Simulation summary

low-density a-InGaZnO4 (ρ = 4.75 g/cm³), O atom (bonded to 3 Ga; 2.81 Å from the defect) at interstitial H (charge -1; as H on metal; nearest metals Ga at 1.5 Å, Ga at 3.6 Å, Ga at 3.6 Å and Zn at 3.9 Å); HSE06 on r²SCAN geometries (remark: such values missed their lab check; a learned potential made the glass; usually not the lowest form at this charge); quadrupole coupling C_Q of ¹⁷O: 5.73 MHz